DFT results

crystal  space group  system  theory  remark  result
the reaction Ti(CH3CH(CH3)O)2N* + H* → Ti(CH3CH(CH3)O)N* + CH3CH(CH3)OH* on N/Ti-terminated TiN(100)  -  -  harmonic transition-state theory on rev-vdW-DF2  this method missed its lab check on barriers; the saddle is only one stage's, and another may be higher; DFT didn't follow the whole path  log10 of the forward rate constant in s⁻¹ (200 °C, per site at unit coverages) -8.3; log10 of the forward rate constant in s⁻¹ (300 °C, per site at unit coverages) -4.6; log10 of the forward rate constant in s⁻¹ (400 °C, per site at unit coverages) -2.0
SiO2  -  recoiling O atom, α-quartz structure, bonded to 2 Si, 180-atom cell at 0 K, kicked about 3° off [0001], 68° from pointing at a bonded neighbour, on a line that passes 1.2 Å from the O atom 3.0 Å ahead, one trajectory after a recoil of 14.3 eV  r2SCAN molecular dynamics  -  distance of the struck atom from its site (at 27.98 fs) 2.27 Å; distance of the struck atom from its site (at 41.48 fs) 2.56 Å; distance of the struck atom from its site (at 63.83 fs) 3.13 Å; distance of the struck atom from its site (at 93.43 fs) 3.28 Å; distance of the struck atom from its site (at 138.43 fs) 3.29 Å; distance of the struck atom from its site (at 209.68 fs) 3.14 Å
OH-terminated amorphous HfO2 (6.7 OH nm⁻²)  -  reaction [C4H9O3P]H* + Hf(MeCp)2Me(OMe) → [C4H9O3P]Hf(MeCp)2(OMe)* + CH4 (Hf(MeCp)2Me(OMe) = methoxo(methyl)bis(methylcyclopentadienyl)hafnium) at a full inhibitor layer of butylphosphonic acid (bound by BuPO3H2 + OH* → PC4H10O3* + H2O; 3.3 per nm²), less one molecule per cell,, A = 1.19 nm² per cell  HSE06-D3(BJ)//r2SCAN+rVV10  not checked against measurements; an unconfirmed saddle; one patch of a glass that a learned potential made  transition-state energy (relative to the separated reactants) -0.08 eV; activation barrier (from the adsorbed state) 1.20 eV
[Ga(H2O)6]3+ + F- = [GaF(H2O)5]2+ + H2O (aqueous)  -  -  r2SCAN-D4/SMD//B3LYP-D4 with no outer waters  the same calculation in ωB97M-V/SMD missed its lab check; the method's mean absolute error on like measurements is 8.8 log units  log10 of the binding constant at 25 °C 24.7
gas-phase dissociative electron attachment e⁻ + Se(OH)(OMe) → Se(OH)⁻ + OCH3  -  -  ωB97M-V//ωB97X-D3(BJ)  not checked against measurements  thermochemical threshold energy at 0 K 0.65 eV
gaseous TiI4  -  name: titanium tetraiodide  B2GP-PLYP-D3(BJ)//ωB97X-D3(BJ)  not checked against measurements; probably a little low, as the bonds to iodine come out too short  vertical electron affinity 2.05 eV; anion vertical detachment energy 2.55 eV
Pca2_1 Hf0.5Zr0.5O2 (111) slab in vacuum (5 cation layers)  -  P ∥ c, alternating Hf/Zr planes, 2 H2O(ads)/45 Å² on each face  r2SCAN+rVV10  the same calculation in HSE06 missed its lab check; sensitive to the arrangement of H; the k-mesh can miss a band edge  ionisation energy (from the bulk band edge, polarization's positive face) 6.49 eV; ionisation energy (from the bulk band edge, polarization's negative face) 7.92 eV
hydroxylated (-111) surface of monoclinic ZrO2, with 4.5 bridging OH groups per nm²  -  reaction SiMe2(NMe2)2 → SiMe2(NMe2)* + NMe2* (SiMe2(NMe2)2 = bis(dimethylamino)dimethylsilane), A = 1.33 nm² per cell  optB88-vdW//r2SCAN+rVV10  not checked against measurements  reaction energy (from the separated reactants to the adsorbed products, with the surface annealed) -1.26 eV
clean Ge(100)-p(2×2) surface with asymmetric dimers  -  C atom (bonded to H, N and C; one of 2 alike) of intact adsorbed pyridine, surface coverage 0.78 nm⁻²  r2SCAN ΔSCF on r2SCAN+rVV10 geometries  not checked against measurements  initial-state part of the C 1s shift (relative to C bonded to H, N and C in gaseous pyridine) 1.95 eV
rutile SnO2  P42/mnm  interstitial Al  r2SCAN with HSE06 band edges + a hydrogenic model with r2SCAN's band mass  a lower state may be missing; an unsure finite-size correction; the host's gap may be too narrow  transition level above valence band (+3/+2) 2.63 eV; transition level below conduction band (+3/+2) 0.22 eV
gaseous BMe(AsH3)  -  name: (arsine)(methyl)boron  ωB97M-V without VV10//ωB97X-D3(BJ)  a ground state's spin is unsure  dipole moment 2.14 D
the gas-phase reaction Ge(NH2)(NMe2)3 → Ge(NH2)(NMe2)2 + NMe2  -  -  PBE0-D3(BJ)  not checked against measurements  bond dissociation enthalpy at 298 K 285.8 kJ/mol; reaction entropy at 298 K and 1 bar 207 J/(mol K)
4H-carborundum  -  nearest-neighbor O_{C}–O_{C} pair, 4H polytype, charge -1, spin 1/2, on the hexagonal site of C and the hexagonal site of C, about C1 symmetry, nucleus: C with 4 Si at 1.87 to 1.94 Å, 1.94 Å from the atom with the most spin  DFT-HSE06  -  principal ¹³C hyperfine value (smallest in size) 31.5 MHz; principal ¹³C hyperfine value (middle in size) 31.9 MHz; principal ¹³C hyperfine value (largest in size) 47.1 MHz; core-polarization part of the isotropic ¹³C hyperfine coupling -4.80 MHz
surface reaction Al(CH3)3(ads) + MoO2Cl2(ads) → Al(CH3)3Cl(ads) + MoO2Cl(ads) on Mo(110)  -  -  harmonic transition-state theory on r2SCAN+rVV10//rev-vdW-DF2  the same calculation in rev-vdW-DF2 missed its lab check on barriers; a pose with a barely broken bond is lower; only an estimate, as no saddle converged  log10 of the backward rate constant in s⁻¹ (300 °C, per site at unit coverages) 10.8
isolated Rb⁰–Sn⁰ atom pair  -  lowest state found, head-on (180° c.m. scattering), c.m. energies  scalar-relativistic CCSD(T)  not checked against measurements  distance of closest approach (at 1 eV) 2.447 Å; distance of closest approach (at 3 eV) 2.225 Å; distance of closest approach (at 10 eV) 1.870 Å; distance of closest approach (at 30 eV) 1.548 Å; distance of closest approach (at 100 eV) 1.210 Å; distance of closest approach (at 300 eV) 0.937 Å
3C-SiC (F-43m) with Bi on 1.56% of the C sites (7.6×10²⁰ cm⁻³)  -  periodic array of neutral dopants, at the undoped r2SCAN lattice, no spin-orbit coupling  TASK on r2SCAN geometries  not checked against measurements; the valence band edge is ill-defined  calculated mean energy of the lowest impurity band in the gap (above the valence band edge) 0.05 eV; calculated bottom of the lowest impurity band in the gap (above the valence band edge) -0.17 eV; calculated top of the lowest impurity band in the gap (above the valence band edge) 0.59 eV; filling of the lowest impurity band in the gap 100 %; share on Bi of the lowest impurity band in the gap 28 %; share on Bi's neighbors of the lowest impurity band in the gap 14 %
wurtzite-type AlN with boron on 8.33% of the cation sites, filling adjoining basal planes sequentially  -  fully relaxed Al44B4N48 supercell, single-domain  DFT-HSE06  not checked against measurements  elastic constant C11 405 GPa; elastic constant C12 139 GPa; elastic constant C13 115 GPa; elastic constant C33 394 GPa; elastic constant C44 126 GPa
low-density non-crystalline InGaZnO4 (mass density 5.24 g/cm³)  -  Zn atom (bonded to 4 O at 1.91 to 2.04 Å), defect-free, melt-quenched sample 5  r2SCAN with semicore states  such values missed their lab check; a learned potential made the glass  quadrupole coupling C_Q of ⁶⁷Zn 25.4 MHz
gas-phase DEA reaction PtI4 + e⁻ → PtI3⁻ + I  -  -  ωB97M-V//ωB97X-D3(BJ)  not checked against measurements  thermochemical threshold energy at 0 K -3.18 eV
MoBr4 adsorbed on Si-terminated tetragonal MoSi2(112)  -  -  rev-vdW-DF2  this method missed its lab check on binding energies  harmonic free energy of adsorption at 10 Pa (200 °C) -1.56 eV; harmonic free energy of adsorption at 10 Pa (300 °C) -1.28 eV; harmonic free energy of adsorption at 10 Pa (400 °C) -1.00 eV
H2 adsorbate on an unpassivated Si0.5Ge0.5(100) substrate, p(2×2) buckled-dimer reconstruction  -  adsorbed without dissociation, 0.82/nm²  RPBE-D3//r2SCAN+rVV10  the same calculation in r2SCAN+rVV10 missed its lab check; one random arrangement of the alloy  adsorption energy (negative if bound) -0.08 eV
IrF6(g) + 3/2 SiH4(g) → Ir(s) + 3/2 SiF4(g) + 3 H2(g)  -  -  r2SCAN+rVV10//rev-vdW-DF2  this method missed its lab check, putting depositions too far uphill  electronic reaction energy -14.21 eV; reaction free energy with each gas at 1 bar (200 °C) -15.28 eV; reaction free energy with each gas at 1 bar (300 °C) -15.48 eV; reaction free energy with each gas at 1 bar (400 °C) -15.70 eV
beta-Si3N4  P63/m  interstitial Ir, net spin 2 μB at charge +1 and 1 μB at charge 0  HISS + one-dimensional multiphonon theory with HSE06 coupling  from an extrapolated curve; depends on where the coupling is taken; such values missed their lab check badly, and real capture can be far faster  direct multiphonon capture cross-section at 300 K (hole capture at charge 0) 1.9e-23 cm²
amorphous indium zinc oxide (1:3 In:Zn) with one O replaced by N  -  O site originally coordinated by three Zn at 1.97, 1.99 and 2.06 Å and one In at 2.22 Å  DFT-r2SCAN  a learned potential made the glass; not checked against measurements, and a related check on crystals missed; one site in one model  transition level above valence band (+1/-1) 0.46 eV